Calculated properties

Task: estimate the rev-vdW-DF2 result for one Re atom on defect-free freestanding single-layer 1H-TaS2 (remark: the same calculation in r2SCAN+rVV10 missed its lab check).
Answer: energy at the most stable site relative to bulk Re 1.85 eV and formation energy of the pass-through transition state, referenced to bulk Re 4.64 eV

Q: What does CCSD(T) with measured sublimation enthalpies and rev-vdW-DF2's formation energy of the solid give for the reaction Ru(EtCp)2(g) + 1/2 [AlH(CH3)2]3(g) → RuAl(s) + 1/2 Al(CH3)3(g) + 2 cyclo[C(CHCH3)CHCHCHCH](g) + H2(g) + 3/2 CH4(g)?
A: The ΔHr at 298 K is 1.26 eV.

Q: What does PBEsol give for wurtzite GaN doped with 16.7% B on the cation sites ((0001) film at -3% biaxial strain, one quasi-random Ga40B8N48 cell, uniform polarization reversal through the layered hexagonal structure) (remark: not checked against measurements)?
A: The polarisation switching barrier is 452.5 meV per formula unit and the E_reversed − E_initial (dopants fixed in place) is 4.9 meV per formula unit.

Task: estimate the ωB97M-V/SMD//B3LYP-D4 result for the second transition state in the aqueous cleavage of the Si-C bond of SiF3-CH3 (a cluster model of a low-k organosilicate) by acid hydrolysis with H3O⁺ (3 further explicit waters, etchant at 1 mol/L, associative path; at this point: Si-O forms and H transfer).
Answer: Si-C Wiberg bond order (bond to the leaving group) 0.81, intrinsic atomic orbital (IAO) charge on the Si center 1.90 e, partial charge on the leaving carbon from intrinsic atomic orbital analysis -0.92 e and Si-O Wiberg bond order (forming bond) 0.09

Q: What does r2SCAN-D4//ωB97X-D3(BJ) give for gaseous Rh(SiH3)(CO) (name: carbonyl(silyl)rhodium) (remark: not checked against measurements)?
A: The ionization energy without geometry relaxation is 8.20 eV, the adiabatic ionization potential is 7.91 eV, the vertical first electron affinity is 0.81 eV, the adiabatic EA is 1.28 eV and the vertical detachment energy of the anion is 2.65 eV.

Q: What does RPBE//rev-vdW-DF2 give for TiCpCl3 adsorbed on Al-terminated Al3Ti(110) (remark: the same calculation in rev-vdW-DF2 missed its lab check)?
A: The chemisorption or physisorption energy (negative if bound) is -0.10 eV and the formation energy referenced to solid Ti and gas-phase CH4, HCl and H2 is 1.99 eV.

Task: estimate the rev-vdW-DF2 result for dissociation of adsorbed Al(CH3)BrCl into adsorbed Al(CH3)Br and an adsorbed Cl atom on Al-terminated γ-TiAl(110) (remark: this method missed its lab check).
Answer: activation energy from the adsorbed reactant 0.21 eV and transition-state energy referenced to the vapour-phase reactant -1.56 eV

Task: estimate the rev-vdW-DF2 result for a 2-atom Mo cluster on β-Si3N4(10-10) with 4.5 NH2 and 4.5 NH per nm² (lowest form found, unreacted with the surface) (remark: the same calculation in r2SCAN+rVV10 missed its lab check; may include a change of the surface itself; rests on an intact structure that is metastable against reacting with the surface).
Answer: energy per atom to break the cluster up completely into isolated adatoms on the surface 2.35 eV and binding energy of one atom to the rest of the adsorbed cluster, relative to an isolated adatom (positive if bound) 4.70 eV

Q: What does optB88-vdW//rev-vdW-DF2 give for cyclo[CH2CH2CH2CHCH]* → cyclo[CH2CH2CHCHCH]* + H* on C54-type TiSi2(111) with Si termination (remark: not checked against measurements)?
A: The ΔE_rxn (species adsorbed separately) is 0.37 eV.

Task: estimate the PBEsol on HSE06 geometries result for the vacancy-fluorine pair (V_{O}–F_{O}) in monoclinic hafnia (charge 0, spin 1/2, on the O site with 4 Hf at a mean 2.20 Å and the O site with 3 Hf at a mean 2.08 Å, about C1 symmetry).
Answer: combined contribution of all fluorine atoms to the net spin magnetisation 0.04 electrons, combined contribution of all hafnium atoms to the net spin magnetisation 0.68 electrons and combined contribution of all oxygen atoms to the net spin magnetisation 0.27 electrons

Q: What does rev-vdW-DF2 give for PF3 adsorbed on Ir(111) (remark: this method missed its lab check on binding energies)?
A: The ΔG of adsorption at 200 °C and a pressure of 10 Pa, harmonic adsorbate model is -0.66 eV, the ΔG of adsorption at 300 °C and a pressure of 10 Pa, harmonic adsorbate model is -0.41 eV and the ΔG of adsorption at 400 °C and a pressure of 10 Pa, harmonic adsorbate model is -0.16 eV.

Task: estimate the HSE06 result for C on O's site next to interstitial H in α-Al2O3 [R-3c] (in its lowest form at each charge) (remark: not checked against measurements).
Answer: acceptor level (0/-) above Ev 3.62 eV, pressure coefficient of the (0/-1) transition level relative to the valence band maximum 10 meV/GPa and d[EC − ε(0/-1)]/dP 41 meV/GPa

Task: estimate the rev-vdW-DF2 result for an ordered monolayer of the sulfonic acid C18H38O3S (R-SO3H → RSO3* + H*, R = octadecyl, H* on a surface anion) on clean anatase TiO2(101) surface (2.58 molecules per nm², 1 per cell) (remark: not checked against measurements).
Answer: reaction energy per molecule relative to the uncoated surface and gas-phase molecules (negative = favorable) -3.28 eV and reaction energy per unit area relative to the uncoated surface and gas-phase molecules (negative = favorable) -8.5 eV/nm²

Q: What does r²SCAN give for the (01-12) surface of SiC [P63mc] (4H polytype, 16.5 Å slab, relaxed in the 1×1 cell, a cut that shares one atomic plane's atoms between the two sides, with C outermost on both sides, on one of the slab's two faces, for the C atom 0.49 Å below the outermost atom) (remark: may depend on the slab's thickness)?
A: The vertical shift from the bulk lattice site (positive towards the vacuum) is -0.12 angstrom, the lateral displacement relative to the bulk-terminated position is 0.09 angstrom, the Bader effective charge Q is -2.47 e, the nearest C–Si separation is 1.718 angstrom and the site-resolved magnetic moment is 0.00 μ_B.

Q: What does rev-vdW-DF2 give for an ordered monolayer of the aminosilane C16H21NSi (O-H* + R-SiMe2(NMe2) → O-SiMe2R* + HNMe2, R = biphenyl-4-yl) on OH-terminated α-quartz SiO2(0001) with 9.7 geminal OH groups per nm² (remark: not checked against measurements; a small difference, which magnifies errors; at one density or more, includes a rearrangement of the surface)?
A: The ΔE_rxn per additional molecule for a coverage change from 1.95 to 2.44 nm⁻² (exothermic if negative) is -0.2 eV and the ΔE_rxn per additional molecule for a coverage change from 2.44 to 3.25 nm⁻² (exothermic if negative) is 1.1 eV.

Q: What does PBEsol give for the α-PbO2 phase of TiO2 with 1 Al substituting for Ti and 1 F for O per 16-formula-unit cell (lowest arrangement found, stress-free) (remark: the same calculation in r2SCAN+rVV10 missed its lab check; these methods wrongly put other TiO2 phases below rutile; the α-PbO2-type cell's phonons weren't tested)?
A: The energy difference ΔE relative to the rutile structure is -11.9 meV per formula unit.

Task: estimate the transition-state theory on rev-vdW-DF2//r2SCAN+rVV10 result for MoCl5 adsorbed on a full inhibitor layer of hexafluoroacetylacetone (enol) (bound by Hhfac → C5HO2F6* + ½ H2; 2.0 per nm²), less one molecule per cell, on clean (110) surface of tungsten (1.48 nm² cell) (remark: not checked against measurements; with estimated vibrations).
Answer: Arrhenius desorption activation energy of the intact molecule at 400 °C 5.11 eV, log10 of the rate coefficient for molecular desorption in s⁻¹ at 250 °C -30.6, log10 of the rate coefficient for molecular desorption in s⁻¹ at 400 °C -19.6 and log10 of the rate coefficient for molecular desorption in s⁻¹ at 550 °C -12.6

Q: What does r2SCAN with spin–orbit coupling give for cubic Laves phase LuAl2 (remark: not checked against measurements)?
A: The ρλ at constant λ is 14.3 ×10⁻¹⁶ Ω m².

Q: What does LDA on r2SCAN+rVV10 geometries give for (001)-oriented polar orthorhombic Hf0.5Zr0.5O2 (space group Pca2_1) between short-circuited (110)-oriented tungsten electrodes (8 cation planes thick, ordered alloy, bcc W strained to fit the film, abrupt single-domain model, polarization counted from cubic fluorite, with Nb in place of all the outermost cations and 1/2 O added for each outermost cation at its top interface, polarized away from the top interface) (remark: not checked against measurements)?
A: The Δ(E_CBM − EF) at the top interface relative to the stoichiometric termination is 0.12 eV.

Task: estimate the PBEsol on HSE06 geometries result for an O vacancy (charge 0; 0.8 Å into the amorphous Al2O3 from the interface at the Ga face (0001) of GaN; nearest its centre are Al at 1.5 Å, Ga at 1.6 Å and Al at 2.1 Å) in a stack of Al2O3/GaN(0001) interface (remark: atoms' shifts narrowly missed their lab check; one small model of the interface; the glass has partly ordered).
Answer: defect-induced Al 2p BE shift in the initial-state approximation (one atom, 3.4 Å from the defect center) -0.04 eV, mean initial-state Ga 2p core-level shift (CLS) in binding energy due to the defect for 2 atoms at 3.5 Å from its centre -0.04 eV and defect-induced O 1s BE shift in the initial-state approximation (one atom, 3.6 Å from the defect center) -0.11 eV

Task: estimate the r2SCAN + transition-state theory result for interstitial H in amorphous In-Ga-Zn oxide (In:Ga:Zn = 1:4:1) (174-atom sample no. 5) (remark: a learned potential made the glass; the activation energy is too high, to judge by measurements).
Answer: activation energy Ea for diffusion of the defect with charge +1 between 100 and 400 °C 1.53 eV and log₁₀(D₀ / cm² s⁻¹) for charge state +1, 100–400 °C -0.5

Q: What does r2SCAN with a full core hole give for an O atom (neighbours Zn at 1.89 Å (which has 4 O), Zn at 2.02 Å (4 O), In at 2.04 Å (5 O), Zn at 2.14 Å (4 O)) in amorphous InGaZnO_x (In/Ga/Zn molar ratio 4/2/3) (defect-free, quenched sample 4, 1 eV broadening, energy scale calibrated to ZnO's measured peak) (remark: not checked against measurements; a learned potential made the glass)?
A: The O K-edge σ_abs at peak 1 of 3 is 0.84 Mb, the oxygen K-edge photoabsorption cross section at peak 2 of 3 is 0.91 Mb and the absolute height of the 3rd of 3 oxygen K-edge absorption peaks is 0.58 Mb.

Task: estimate the rev-vdW-DF2//r2SCAN+rVV10 result for the reaction [C2H5O]* + MoO2Cl2 → Cl* + [C2H5O]MoO2Cl at a full inhibitor layer of ethanol (bound by EtOH → C2H5O* + ½ H2; 6.7 per nm²) on clean TiN(100) (1.78 nm² cell) (remark: not checked against measurements; its electronic state is in doubt; the adsorbed precursor is ionized, so this holds only at about one per cell).
Answer: reaction barrier from the adsorbed state 1.77 eV

Q: What does B2GP-PLYP-D3(BJ)//ωB97X-D3(BJ) give for gaseous Ti(SH)⁻ (triplet, anion of: (sulfanyl)titanium) (remark: the singlet is spin-contaminated, so the true gap is probably about twice this)?
A: The singlet–triplet electronic energy gap (ES − ET) is 0.50 eV.

Q: What does r2SCAN+rVV10 give for the reaction Al(CH3)3(g) + NH2* → NH(Al(CH3)2)* + CH4(g) (exchange with a surface group; the two bonds swap partners) at a surface Ga atom on H-precovered GaN(0001), reaction site excepted (H on three top atoms in four, a neighbouring Ga bears H, 1.05 nm² cell) (remark: other bonds change too; the surface rearranged as it relaxed)?
A: The q_Bader of the reacting N atom at the TS is -1.63 e, the q_Bader of the reacting H atom at the TS is 0.33 e, the q_Bader of the reacting Al atom at the TS is 2.42 e and the q_Bader of the reacting C atom at the TS is -0.61 e.

Task: estimate the HISS result for a single oxygen vacancy flanked by 2 N that substitute for 2 O, near the interface of amorphous Al2O3 on amorphous InGaZnO4 (0.4 Å into the amorphous Al2O3 from interface 2) (remark: one site in one model; a metastable level in HSE06; the defect moves or rebonds away from this site; includes a wider rearrangement of the stack; the same calculation in HSE06 missed its lab check).
Answer: thermodynamic transition level ε(+1/0) relative to the valence band maximum of amorphous InGaZnO4 3.41 eV

Task: estimate the DD-r2SCAN result for a vacancy in carbon [Fd-3m] (in its lowest form at each charge).
Answer: relaxation volume at charge -1, Fermi level at the top of the valence band 0.7 Å^3, relaxation volume for q = -1, EF at the CBM -0.2 Å^3, formation energy shift per percent of tensile biaxial (001) strain, q = -1, at EF = EV -35 meV/% and slope of defect formation energy vs. tensile strain, uniaxial stress along [110], charge -1, Fermi level at the valence band edge -17 meV/%

Task: estimate the PBEsol result for a single Ru adatom at an A step (with a square microfacet), with Ag in every third site of its edge, of Ru(0001) (remark: the adatom is metastable, as it's lower once it enters or rearranges the surface; the added element's arrangement is assumed).
Answer: dNN(Ru) at the step foot 2.45 angstrom, net Bader charge at the bottom of the step -0.03 e and absolute Hirshfeld spin moment at the foot of the step 0.00 μ_B

Task: estimate the optB88-vdW//rev-vdW-DF2 result for CHCHCC* → C2H2* + C2* on Al/Rh-terminated RhAl(110) (remark: not checked against measurements).
Answer: ΔE_rxn (species adsorbed separately) -0.01 eV

Q: What does ωB97M-V/C-PCM//B3LYP-D4 give for the reaction of the GaN model cluster Ga(OH)2(H2O)-NHGa(OH)2(H2O) with HF2⁻ and NH4⁺ in water that breaks the Ga–N bond (3 further explicit waters, etchant at 1 mol/L, its parts already together, a path on which the metal first binds the new group) (remark: this method missed its lab check; the metal has fewer neighbors than in many solids, so may react far more easily than its film; the metal may hold too few waters; ωB97M-V's barriers on metals are below measured ones; forms with a further bridge, which can be much lower, were left out)?
A: The free energy of activation ΔG_act (25 °C, max. rise from reactants or any prior minimum, even off-path) is 57.0 kJ mol⁻¹ and the log10 of the per-bond transition state theory rate in s⁻¹ at 25 °C with 1 M preformed etchant complex is 2.8.

Task: estimate the CCSD(T)//ωB97X-D3(BJ) result for the Cl⁻ + AlCl(OH2)⁺ ion-pair channel of gas-phase AlCl2(OH2) under electron impact (remark: not checked against measurements).
Answer: thermochemical onset at 0 K 7.56 eV

Task: estimate the r2SCAN-D4//ωB97X-D3(BJ) result for the gas-phase ion-pair formation e⁻ + SnCl3(OtBu) → SnCl2(OtBu)⁺ + Cl⁻ + e⁻ (remark: not checked against measurements).
Answer: thermochemical onset at 0 K 7.97 eV